DFT results

With HSE, we obtain for rhombohedral InGa<sub>4</sub>PSb<sub>4</sub> (R3m) a density of states within about 0.2 eV of the Fermi energy of 0.030 states/eV per atom.
With vdW-DF2, we obtain for tetragonal MgW<sub>4</sub>Ir<sub>5</sub> (P4/mmm) a density of states within about 0.2 eV of the Fermi energy of 0.478 states/eV per atom.
Calculations on the orthorhombic Pd<sub>3</sub>In (100) surface (Pmmn) (t<sub>film</sub> = 9.2 Å) with GGA-PBEsol yield a density of states within about 0.2 eV of the Fermi energy of 0.522 states/eV per atom.
Calculations on trigonal TiNb<sub>3</sub>C<sub>2</sub>P<sub>2</sub> (P3m1) with r2SCAN+SOC yield a density of states within about 0.2 eV of the Fermi energy of 0.269 states/eV per atom.
With r2SCAN+SOC, we obtain for the (110) surface of Au8Sb (I4/mmm) (12.6 Å film) a density of states within about 0.2 eV of the Fermi energy of 0.384 states/eV per atom.
With TM, we obtain for the (001) surface of NaOsO3 (Pnma) (10.6 Å film) a density of states within about 0.2 eV of the Fermi energy of 0.437 states/eV per atom.
Calculations on the hexagonal SrAs (11-20) surface (P-6m2) (t<sub>film</sub> = 9.6 Å) with optB88-vdW (remark: doubtful) yield a density of states within about 0.2 eV of the Fermi energy of 0.291 states/eV per atom.
Calculations on the orthorhombic tungsten monophosphide (110) surface (t<sub>film</sub> = 8.4 Å) with rev-vdW-DF2 yield a density of states within about 0.2 eV of the Fermi energy of 0.585 states/eV per atom.
With HSE, we obtain for the rhombohedral Mn<sub>2</sub>Bi<sub>3</sub> (10-11) surface (R-3c) (t<sub>film</sub> = 8.5 Å) a density of states within about 0.2 eV of the Fermi energy of 0.303 states/eV per atom, a spin polarisation near the Fermi level of 20.46 % and a max. atomic spin moment m<sub>s</sub> of 4.533 μ_B.
With r2SCAN+rVV10, we obtain for the monoclinic Zr<sub>2</sub>CoGe<sub>2</sub> (010) surface (C2/m) (t<sub>film</sub> = 5.9 Å) a density of states within about 0.2 eV of the Fermi energy of 0.969 states/eV per atom.
With HISS, we obtain for the (100) surface of V5Al3 (I4/mmm) (5.5 Å film) a density of states within about 0.2 eV of the Fermi energy of 0.522 states/eV per atom.
Calculations on a (010) film of CaY2Te3 (about 9 Å thick, with Sr for the outermost Ca) with GGA-PBEsol yield a density of states within about 0.2 eV of the Fermi energy of 0.468 states/eV per atom.
With WC, we obtain for tetragonal VRh<sub>8</sub> (I4/mmm) a density of states within about 0.2 eV of the Fermi energy of 1.114 states/eV per atom.
Calculations on monoclinic Zr<sub>3</sub>InC (C2/m) with sX-LDA yield a density of states within about 0.2 eV of the Fermi energy of 0.377 states/eV per atom.
With HSE, we obtain for the tetragonal La<sub>5</sub>In<sub>3</sub> (101) surface (I4/mcm) (t<sub>film</sub> = 13.8 Å) a density of states within about 0.2 eV of the Fermi energy of 0.777 states/eV per atom.
Calculations on the orthorhombic CoPt<sub>2</sub> (001) surface (Cmcm) (t<sub>film</sub> = 7.6 Å) with DFT-LDA yield a density of states within about 0.2 eV of the Fermi energy of 1.494 states/eV per atom, a spin polarisation near the Fermi level of -47.61 % and a max. atomic spin moment m<sub>s</sub> of 1.942 μ_B.